First-principles data

With PBEsol, we obtain for the (112̄0) NiCuSb₂ surface (P3̄m1) (8.1 Å film) a WF of 4.58 eV.

With HSEsol+SOC, we obtain for a thin (111)-oriented layer of Ti₃Te (about 7 Å thick) a WF of 3.84 eV.